First-principles data

r2SCAN predicts that Ti3CrC [C2/m] has a largest atomic moment of 3.26 μB, a magnetisation of 0.00 T, a size of the spin polarisation at Fermi level of 0.00 % and a lead of parallel spins over the best other order of -522 meV per magnetic atom.

r2SCAN+rVV10 predicts that ZnAl2SnO5 [P2_1] has a volume of 13.5 Å³ per atom.

r2SCAN+rVV10 gives Co2Sb2Se5 [Pmn2_1] a volume of 20.4 Å³ per atom.

r2SCAN+U gives SrTiO2 [R-3] a magnetic moment of 0.00 μB per atom.

r2SCAN predicts that LiCr4AlC2 [Pmma] has a largest atomic moment of 1.71 μB, a magnetisation of 0.00 T and a size of the spin polarisation at Fermi level of 0.00 %.

r2SCAN+U predicts that GaTiO3 [C2/m] has a volume of 14.1 Å³ per atom.

r2SCAN+U gives NiCr2ZrO6 [P-1] a theoretical least direct gap of 3.06 eV.

r2SCAN predicts that MnGaB [I4/mmm] has a formation energy of -0.05 eV per atom.

r2SCAN+rVV10 predicts that Fe2AlSb [P4mm] has a formation energy of -0.01 eV per atom.

r2SCAN+DMFT at 600 K with a fixed double counting, paramagnetic predicts that Pd9Pb [Cmmm] (double counting: fixed, bands: r2scan, kelvin: 600) has a paramagnet's gap by DMFT of 0.0 eV, a mass enhancement by DMFT of 1.20, a paramagnet's largest lasting local moment along one axis by DMFT of 0.10 μB and a largest instantaneous local moment along one axis by DMFT of 0.68 μB.

r2SCAN+rVV10 predicts that FePdSb4 [P2_1/c] has a formation energy of -0.09 eV per atom.

BEEF-vdW predicts that Cr3CoGa2 [P4/mmm] has a volume of 12.8 Å³ per atom.

PBEsol predicts that Ti3Mn2H2 [I4/mmm] has a density of 5.88 g/cm³, an energy above competing phases of 39 meV/atom and a states at Fermi level of 0.78 per eV per atom.

r2SCAN gives TaAu2 [I4/mmm] a formation energy of -0.10 eV per atom.

r2SCAN predicts that LuFe2SiC [Cmcm] has a shear modulus of 85 GPa and a Young's modulus of 215 GPa.

HSE06 gives CuHgF7 [P-1] a theoretical least direct gap of 1.76 eV.